When Ag2Au2SnPbO4 [C2] is calculated with DFT (PBEsol), the lowest zone-centre optic mode frequency (negative when imaginary) is 26.00 cm⁻¹.
We ran PET-OMAD-S (machine-learned potential) on Mg4IrCuSn2 [P-6m2] and found that its lowest zone-centre optic mode frequency (negative when imaginary) is 59.04 cm⁻¹.
We ran r2SCAN meta-GGA on orthorhombic Mo2ZrN [Cmmm, No. 65] (in the Hf2ZrN lattice) and found that its lowest zone-centre optic mode frequency (negative when imaginary) is 61.71 cm⁻¹.
We ran r2SCAN meta-GGA on triclinic TaTiW8 [P-1, No. 2] and found that its lowest zone-centre optic mode frequency (negative when imaginary) is 133.0 cm⁻¹.
When Cu3Au-type PtCu3 (+3% strain along [110], no Poisson relaxation) is calculated with DFT (PBEsol), the lowest zone-centre optic mode frequency (negative when imaginary) is 130.7 cm⁻¹.
When cubic PtAg3 [Pm-3m, No. 221] (+3% strain along [111], no Poisson relaxation) is calculated with EAM (force field), the lowest zone-centre optic mode frequency (negative when imaginary) is 86.32 cm⁻¹.
When Ir4Ni2AlIn5 [I4/mmm] is calculated with HSEsol, the lowest zone-centre optic mode frequency (negative when imaginary) is 72.67 cm⁻¹.
We ran r2SCAN meta-GGA on SnHg2Se2Te [Imm2] (remark: doubtful: it relaxed to a cell whose proportions differ from the given one's by over 8%) and found that its lowest zone-centre optic mode frequency (negative when imaginary) is 17.24 cm⁻¹.
We ran r2SCAN meta-GGA on stannite Cu2CdGeTe4 (under 2 GPa pressure) and found that its lowest zone-centre optic mode frequency (negative when imaginary) is 40.14 cm⁻¹.
We ran HSE06 hybrid DFT on orthorhombic Ba2Pd3Ga [Pmm2, No. 25] (in the Ba2Au3Ga lattice) and found that its lowest zone-centre optic mode frequency (negative when imaginary) is 40.98 cm⁻¹.
When cubic Rb6OTe2 [Fm-3m, No. 225] is calculated with N12, the lowest zone-centre optic mode frequency (negative when imaginary) is 22.39 cm⁻¹ and the signed birefringence (nε − nω) is 0.000.
When cubic MgTiAuCu [F-43m, No. 216] is calculated with PET-MAD-S 1.6 (machine-learned potential), the lowest zone-centre optic mode frequency (negative when imaginary) is 80.41 cm⁻¹.
When hexagonal ZrOsGa [P-62m, No. 189] is calculated with SevenNet-l3i5 (machine-learned potential), the lowest zone-centre optic mode frequency (negative when imaginary) is 36.85 cm⁻¹.
We ran MACE-MPA-0 (machine-learned potential) on monoclinic YScAl2N4 [C2/m, No. 12] and found that its lowest zone-centre optic mode frequency (negative when imaginary) is 167.5 cm⁻¹.
We ran PET-OMat-S (machine-learned potential) on tetragonal ZnIn2Se4 (zinc indium selenide) [P-42m, No. 111] ((001) in-plane biaxial strain of +2%) and found that its lowest zone-centre optic mode frequency (negative when imaginary) is 58.96 cm⁻¹.
When NbAuLi [Cmme] is calculated with HSE06 hybrid DFT, the lowest zone-centre optic mode frequency (negative when imaginary) is 41.96 cm⁻¹.
When tetragonal Co4Rh [I4/m, No. 87] ((001) in-plane biaxial strain of -1%) is calculated with SevenNet-l3i5 (machine-learned potential), the lowest zone-centre optic mode frequency (negative when imaginary) is 147.4 cm⁻¹.
We ran r2SCAN meta-GGA on LiSrZnF6 [P312] (-0.75% biaxial strain in the (0001) plane) and found that its lowest zone-centre optic mode frequency (negative when imaginary) is 80.40 cm⁻¹.
When orthorhombic HfZr2NbN4 [Pmm2, No. 25] is calculated with PET-OMat-S (machine-learned potential), the lowest zone-centre optic mode frequency (negative when imaginary) is 132.3 cm⁻¹.
When RbPbIrH6 [P3m1] is calculated with r2SCAN meta-GGA, the lowest zone-centre optic mode frequency (negative when imaginary) is 58.14 cm⁻¹, the average high-frequency dielectric constant is 4.683, the orientationally averaged refractive index in the long-wavelength limit is 2.164 and the signed birefringence (nε − nω) is -0.499.
We ran PET-OMAD-S (machine-learned potential) on orthorhombic Ag2HgGeS2Te2 [Fmm2, No. 42] and found that its lowest zone-centre optic mode frequency (negative when imaginary) is 12.54 cm⁻¹.
We ran PET-OMat-S (machine-learned potential) on VNi3Se4 [P-43m] and found that its lowest zone-centre optic mode frequency (negative when imaginary) is 80.62 cm⁻¹.
When tetragonal V3Al [P4/mmm, No. 123] ((100) in-plane biaxial strain of -2.4%) is calculated with HSE06 hybrid DFT, the lowest zone-centre optic mode frequency (negative when imaginary) is 162.0 cm⁻¹.
We ran DFT (PBEsol) on orthorhombic HfSiC2 [Pmc2_1, No. 26] ((001) in-plane biaxial strain of -2.4%) and found that its lowest zone-centre optic mode frequency (negative when imaginary) is 66.84 cm⁻¹.